crystal; symmetry; theory; θD^el [K]
Cd3BaF8; No. 221; PBEsol; 266.6